Formula & Functional & Remark & Result \\
\hline
gaseous WOBr2 & ωB97M-V//PBE0-D3(BJ) & a ground state's spin is unsure & energy of the broken-symmetry singlet relative to the triplet 9.1 kJ/mol \\
gaseous PtI2 & ωB97M-V//PBE0-D3(BJ) & spin-orbit coupling is treated only roughly & broken-symmetry singlet–triplet energy difference, E(BS singlet) − E(triplet) 21.5 kJ/mol \\
gaseous [WBr5]2 & PBE0-D3(BJ) & a ground state's spin is unsure & broken-symmetry singlet–triplet energy difference, E(BS singlet) − E(triplet) 1.1 kJ/mol \\
gaseous WCl4 & ωB97M(2)//PBE0-D3(BJ) & - & broken-symmetry singlet–triplet energy difference, E(BS singlet) − E(triplet) 29.0 kJ/mol \\
gaseous NiHF & ωB97M-V//PBE0-D3(BJ) & - & broken-symmetry singlet–triplet energy difference, E(BS singlet) − E(triplet) 56.7 kJ/mol \\
gaseous [Mo(NMe2)5]2 & PBE0-D3(BJ) & a ground state's spin is unsure & broken-symmetry singlet–triplet energy difference, E(BS singlet) − E(triplet) 0.0 kJ/mol \\
gaseous VBr3 & r2SCAN-D4//PBE0-D3(BJ) & the program warned about an electronic state & broken-symmetry singlet–triplet energy difference, E(BS singlet) − E(triplet) 35.6 kJ/mol \\
gaseous Sb(NMe2) & ωB97M-V//PBE0-D3(BJ) & a ground state's spin is unsure & broken-symmetry singlet–triplet energy difference, E(BS singlet) − E(triplet) 6.9 kJ/mol \\
gaseous CrCl4 & PBE0-D3(BJ) & - & broken-symmetry singlet–triplet energy difference, E(BS singlet) − E(triplet) 56.1 kJ/mol \\
gaseous PtO & ωB97M-V//PBE0-D3(BJ) & - & energy of the broken-symmetry singlet relative to the triplet 35.5 kJ/mol \\
gaseous [V(SMe)4]2 & PBE0-D3(BJ) & a ground state's spin is unsure & broken-symmetry singlet–triplet energy difference, E(BS singlet) − E(triplet) 0.9 kJ/mol \\
gaseous ReF5 & ωB97M(2)//PBE0-D3(BJ) & - & broken-symmetry singlet–triplet energy difference, E(BS singlet) − E(triplet) 33.7 kJ/mol \\
gaseous ReCl5 & r2SCAN-D4//PBE0-D3(BJ) & - & broken-symmetry singlet–triplet energy difference, E(BS singlet) − E(triplet) 27.1 kJ/mol \\
gaseous WHBr3 & ωB97M(2)//PBE0-D3(BJ) & - & broken-symmetry singlet–triplet energy difference, E(BS singlet) − E(triplet) 31.7 kJ/mol \\
gaseous CoBr & PBE0-D3(BJ) & - & broken-symmetry singlet–triplet energy difference, E(BS singlet) − E(triplet) 75.0 kJ/mol \\
gaseous CrO2 & PBE0-D3(BJ) & - & broken-symmetry singlet–triplet energy difference, E(BS singlet) − E(triplet) 36.2 kJ/mol \\
gaseous MoOI2 & ωB97M(2)//PBE0-D3(BJ) & - & energy of the broken-symmetry singlet relative to the triplet 28.3 kJ/mol \\
gaseous TaH3 & ωB97M(2)//PBE0-D3(BJ) & spin-orbit coupling is treated only roughly & broken-symmetry singlet–triplet energy difference, E(BS singlet) − E(triplet) 25.8 kJ/mol \\
gaseous Mo(OH)4 & r2SCAN-D4//PBE0-D3(BJ) & - & broken-symmetry singlet–triplet energy difference, E(BS singlet) − E(triplet) 30.9 kJ/mol \\
gaseous OsO2 & PBE0-D3(BJ) & - & broken-symmetry singlet–triplet energy difference, E(BS singlet) − E(triplet) 24.1 kJ/mol \\
gaseous MoOBr2 & r2SCAN-D4//PBE0-D3(BJ) & - & energy of the broken-symmetry singlet relative to the triplet 16.8 kJ/mol \\
gaseous WHCl3 & PBE0-D3(BJ) & - & broken-symmetry singlet–triplet energy difference, E(BS singlet) − E(triplet) 34.6 kJ/mol \\
gaseous NiHBr & r2SCAN-D4//PBE0-D3(BJ) & the program warned about an electronic state & broken-symmetry singlet–triplet energy difference, E(BS singlet) − E(triplet) 45.2 kJ/mol \\
gaseous NiCl2(C2H4) & ωB97M(2)//PBE0-D3(BJ) & - & broken-symmetry singlet–triplet energy difference, E(BS singlet) − E(triplet) 3.8 kJ/mol \\
gaseous [VH4]2 & PBE0-D3(BJ) & a species has a lower, rearranged form & broken-symmetry singlet–triplet energy difference, E(BS singlet) − E(triplet) 46.6 kJ/mol \\
gaseous MoBr4 & PBE0-D3(BJ) & - & broken-symmetry singlet–triplet energy difference, E(BS singlet) − E(triplet) 33.8 kJ/mol \\
gaseous RuHF5 & ωB97M-V//PBE0-D3(BJ) & a species has a lower, rearranged form & broken-symmetry singlet–triplet energy difference, E(BS singlet) − E(triplet) 28.4 kJ/mol \\
gaseous WBr4 & PBE0-D3(BJ) & - & broken-symmetry singlet–triplet energy difference, E(BS singlet) − E(triplet) 31.2 kJ/mol \\
gaseous MoH4 & ωB97M(2)//PBE0-D3(BJ) & - & broken-symmetry singlet–triplet energy difference, E(BS singlet) − E(triplet) 41.2 kJ/mol \\
gaseous MoO2 & PBE0-D3(BJ) & - & broken-symmetry singlet–triplet energy difference, E(BS singlet) − E(triplet) 24.5 kJ/mol \\
gaseous IrBr & PBE0-D3(BJ) & spin-orbit coupling is treated only roughly & broken-symmetry singlet–triplet energy difference, E(BS singlet) − E(triplet) 32.0 kJ/mol \\
gaseous CrBr4 & r2SCAN-D4//PBE0-D3(BJ) & - & broken-symmetry singlet–triplet energy difference, E(BS singlet) − E(triplet) 63.5 kJ/mol \\